## SrPdSb in I4$_{1}$md
r2SCAN+rVV10 results
real dielectric function ε$_{1}$(633 nm): -2.0
Im(ε) at 633 nm: 14

## Sr$_{2}$PdAgAl$_{4}$ in Amm2
r2SCAN results
real dielectric function ε$_{1}$(633 nm): -2.5
Im(ε) at 633 nm: 10

## YPdPtAg in Pmmm
r2SCAN results
real dielectric function ε$_{1}$(633 nm): 1.1
Im(ε) at 633 nm: 26

## Sc$_{4}$AuC$_{2}$Sb in P$\bar{6}$m2
r2SCAN results
real dielectric function ε$_{1}$(633 nm): 8.4
Im(ε) at 633 nm: 15